formula	symmetry	case	method	remark	result
Ge3Si7	R3m	-	GFN1-xTB (tight binding)	-	C13 45.25 GPa; C33 151.5 GPa; C44 37.98 GPa; ν_VRH 0.275; Vickers hardness (empirical model) 6.467 GPa; polycrystalline P-wave velocity 6.725 km s⁻¹
Co3Fe4Pt	P4/mmm	-2% isotropic strain within the (100) plane	EAM (force field)	-	volume 11 Å³ per atom
BiAsS2	P3m1	-	PBE+D3	doubtful: it includes the strain energy of another functional's geometry	ΔHf -0.2 eV atom⁻¹
C2NbV	P-6m2	under 5 GPa	PBE	-	net magnetic moment μ 0.2 μ_B/atom
Bi2Ni2SrTi	R3m	-	PBE	-	theoretical band gap 0.0 eV
Bi2Pt3Se2	I213	-	RPBE	doubtful: it includes the strain energy of another functional's geometry	ΔHf -0.3 eV atom⁻¹
GaO6SbSr2	P4/mbm	-	MACE-MPA-0 (machine-learned potential)	-	ΔHf -2.4 eV atom⁻¹
AlInMgO4	Imma	-	MACE-MPA-0 (machine-learned potential)	-	isotropic shear modulus μ (Hill approximation) 76.07 GPa; E_Hill 196.5 GPa; ν_VRH 0.292; polycrystalline P-wave velocity 7.380 km s⁻¹; vt (polycrystal) 4.001 km s⁻¹; Debye temperature derived from elastic moduli 589.1 K
Na2NbO6Ta	Fm-3m	+1% axial strain in the [110] direction	HSE06@PBE	-	theoretical band gap 3.8 eV
YLuSi2O7	C2/m	-0.5% biaxial strain in the (100) plane	r²SCAN	-	directionally averaged hole effective mass (harmonic mean) 2.710 m0; strain-induced change in total energy 0.568 meV per atom; mean in-plane stress (negative in compression) -1.102 GPa
BaLi2S2	P-3m1	-	PBE+D3(BJ)	-	ΔHf -1.7 eV atom⁻¹
CoIrTi	Imma	-	SevenNet-l3i5 (machine-learned potential)	without LO-TO splitting	highest Γ-point phonon frequency 326 cm^-1
BiGe2KO6	I-42m	cell parameters taken from KBiHf2O6	r2SCAN+rVV10	-	average electron effective mass 1.94 m0
AsGa3NP	P3m1	cell parameters taken from Al3NPAs	PBE	-	density of states N(E) averaged over approximately EF ± 0.2 eV 0.086 states/eV per atom
Be2CdHgS4	P3m1	-	PET-OMat-S (machine-learned potential)	without LO-TO splitting	highest Γ-point phonon frequency 606 cm^-1
HfNbSi4Zr2	Pmmm	-	PBE	-	density of states N(E) averaged over approximately EF ± 0.2 eV 0.490 states/eV per atom